BeAg2GeS4 [No. 82]
functional: hybrid DFT (HSE06)
calculated minimum direct band gap: 2.66 eV

SnMgAg2Se4 [No. 82], temperature: 300
functional: DFT (r2SCAN)
max. principal κ_L (300 K, BTE, r2SCAN): 0.62 W/m-K
average lattice thermal conductivity κ_L at 300 K without isotope scattering (Boltzmann transport equation, r2SCAN): 0.61 W/m-K
Γ_4ph/Γ_total of heat-carrying phonons (r2SCAN, 300 K): 36 %
cutoff MFP giving half of the total lattice thermal conductivity at 300 K by the BTE with the r2SCAN meta-GGA: 18.4 nm
BTE-calculated LTC along the a axis at 300 K using r2SCAN: 0.62 W/m-K
b-axis lattice thermal conductivity at 300 K from the Boltzmann transport equation with r2SCAN: 0.62 W/m-K